Calculated properties

G0W0@ωB97X-D3(BJ)//ωB97X-D3(BJ) run on gaseous Ru(EtCp)(CO)2, name: dicarbonyl(ethylcyclopentadienyl)ruthenium (remark: not checked against measurements) finished: binding energy of occupied level 7 (counted from the highest, with levels of like energy grouped) = 9.7 eV, binding energy of occupied level 8 (counted from the highest, with levels of like energy grouped) = 9.9 eV, binding energy of occupied level 9 (counted from the highest, with levels of like energy grouped) = 10.4 eV, binding energy of occupied level 10 (counted from the highest, with levels of like energy grouped) = 12.6 eV, binding energy of occupied level 11 (counted from the highest, with levels of like energy grouped) = 12.8 eV, binding energy of occupied level 12 (counted from the highest, with levels of like energy grouped) = 13.5 eV
G0W0@ωB97X-D3(BJ)//ωB97X-D3(BJ) run on gaseous Ta(NH2)2, name: diamidotantalum (remark: not checked against measurements) finished: binding energy of occupied level 7 (counted from the highest, with levels of like energy grouped) = 14.2 eV, binding energy of occupied level 8 (counted from the highest, with levels of like energy grouped) = 16.7 eV, binding energy of occupied level 9 (counted from the highest, with levels of like energy grouped) = 26.1 eV